{"formula": "tetragonal (P42/nmc) ZrO2 with Al on 3.12% of the cation sites and H on 1.56% of the anion sites", "case": "stress-free, one quasi-random Zr31AlO63H cell", "xc": "DFT-HSE06", "remark": "not checked against measurements", "shortest lattice parameter of the pseudocubic cell [Å]": 5.063, "intermediate pseudocubic lattice parameter [Å]": 5.063, "max(apc, bpc, cpc) [Å]": 5.195}
{"formula": "HfO2 with the monoclinic P21/c structure and dual cation substitution by La (6.25%) and P (6.25%)", "case": "relaxed lattice parameters and positions (zero stress), one Hf28La2P2O64 SQS, no configurational averaging", "xc": "DFT-PBEsol", "remark": "not checked against measurements", "shortest lattice parameter of the pseudocubic cell [Å]": 5.167, "intermediate pseudocubic lattice parameter [Å]": 5.168, "max(apc, bpc, cpc) [Å]": 5.358}
{"formula": "ZrO2 with the monoclinic P21/c structure and dual cation substitution by Ca (6.25%) and Ta (12.5%)", "case": "relaxed lattice parameters and positions (zero stress), one Zr26Ta4Ca2O64 SQS, no configurational averaging", "xc": "DFT-PBEsol", "remark": "not checked against measurements", "shortest lattice parameter of the pseudocubic cell [Å]": 5.126, "intermediate pseudocubic lattice parameter [Å]": 5.205, "max(apc, bpc, cpc) [Å]": 5.285}
{"formula": "antipolar orthorhombic (Pbca) Hf0.5Zr0.5O2 doped with 3.12 cat.% Zn, charge-compensated by oxygen vacancies on 1.56% of the O sites", "case": "lattice-matched to the polar phase's (111) plane under 0% biaxial strain, own minimum-energy orientation, cation disorder from a single Zr16Hf15ZnO63 SQS", "xc": "DFT (LDA)", "remark": "not checked against measurements", "shortest lattice parameter of the pseudocubic cell [Å]": 4.979, "intermediate pseudocubic lattice parameter [Å]": 5.027, "max(apc, bpc, cpc) [Å]": 5.197}